Task: estimate the PBE result for Sr substituting for La (4-fold site) in La3Si2 in P4/mbm (1 in 18).
Answer: lattice parameter along the a axis 7.948 Å, lattice parameter c 4.457 Å, average distance from the dopant site to its 4 nearest neighbors 3.279 Å and change in cell volume per atom 0.538 %